First-principles data

Crystal  System  Method  Remark  Result
bare CoSi2(111) slab whose topmost trilayer is Si–Co–Si  surface Si atom (bonded to 2 Co and Si, and to O of the adsorbate; 0.2 Å above the adsorbate-free surface's top heavy atom; one of 2 alike) beside reacted O2 (split into 2 × O (on Si)), coverage 0.91 per nm²  RPBE ΔSCF on r²SCAN+rVV10 geometries  its lab check passed, but had no case like this; other products may be lower  Si 2p3/2 core-level binding energy (CLBE, Fermi-level reference, aligned to one measured peak) 99.31 eV; ΔBE(Si 2p3/2) vs. the substrate peak -0.19 eV
V_O + 2 Cl near the a-SiO2/a-InGaZnO4 interface  0.8 Å into the amorphous InGaZnO4 from interface 1  HSE06  one site in one model; a lower structure may be missing; includes a wider rearrangement of the stack; not checked against measurements  total energy gain from adding 2 free Cl atoms, with the Fermi level in the middle of the gap of amorphous InGaZnO4 1.95 eV; passivation energy gain relative to 2 free Cl atoms (positive = bound), for the Fermi level at EC in a-InGaZnO4 4.57 eV
F on O's site in amorphous In-Ga-Zn oxide (In:Ga:Zn = 3:1:2)  at an O site originally bonded to Ga at 1.80 Å, In at 2.07 Å, In at 2.24 Å  HISS  a learned potential made the glass; not checked against measurements; one site in one model; the ion has left its site, so it's more like an interstitial near a neutral vacancy  (1+/1-) transition level below the conduction band -0.50 eV
CH adlayer on the Al/Sc-terminated Al3Sc(111) surface  1.16 nm² cell  RPBE//rev-vdW-DF2  not checked against measurements; the surface itself rearranges; lies above a mixture of thinner and denser layers in rev-vdW-DF2  mean formation energy per adsorbate at 6.9 per nm², against CH4(g) and H2(g) 1.63 eV